Calculated properties

- Zr₃Co₂PtAl₃ (101̄0) (P6̄2m), 12.0 Å film: DFT (PBEsol) surface energy per unit area 2.3 J/m²
- rock-salt TmSb: DFT (PBEsol) magnetic moment 0.8 μB/atom
- MgZn3Sn2O8 (C2/m), neutral Sn vacancy, 28-atom cell: DFT (r2SCAN) total spin magnetic moment of the cell 4 μB, largest single-site spin moment (m_max) 0.798 μB
- BaAg2GaGe (P4/nmm), (100) surface, 6.8 Å film: HSEsol (remark: doubtful: it includes the strain energy of another functional's geometry) surface energy per unit area 0.8 J/m²
- Si₃C₂Ge (010) (Cm), 4.7 Å film: PET-MAD-S 1.6 (machine-learned potential) surface energy per unit area 1.5 J/m²
- V4GaC3 (P63/mmc): DFT (r2SCAN) DOS within ~0.4 eV of E_F 0.411 states/eV per atom
- MgSnSi₂O₆ (C2/c): HLE17 computed largest energy gap near the Fermi level 4.250 eV, computed energy of the lowest unoccupied state relative to the highest occupied state 4.250 eV
- La₆AgIn₅, (010) thin film, about 8 Å thick ({110} on the underlying cubic axes), with Al for the outermost In: WC computed band gap 0.0 eV
- BeZn₄S₃Te₂ (112̄0) (R3m), 7.9 Å film: DFT (r2SCAN) E_vac − E_CBM 3.2 eV
- Sc₆PtSe₅ (C2/m): HLE17 DOS within ~0.4 eV of E_F 0.614 states/eV per atom
- Au₃Sn₂Sb₂ (110) (C2/m), 12.1 Å film: hybrid DFT (HSE06) DOS within ~0.2 eV of E_F 0.364 states/eV per atom
- BaVNiP₂ (100) (I4̄m2), 5.8 Å film: hybrid DFT (HSE06) DOS within ~0.2 eV of E_F 0.166 states/eV per atom, spin polarization P close to the Fermi level -8.26 %, largest single-site spin moment (m_max) 1.971 μB